Calculated properties

Formula, Space group, Case, Method, Remark, Valence band maximum below the vacuum level [eV]
PbZnTe2, -, "neutral Te vacancy defect (next to 3 Pb) in a sheet, 36-atom cell", HSE06, doubtful, 5.3
(110) Ga2AsBi surface, #122, 19.1 Å film, EV93, -, 4.1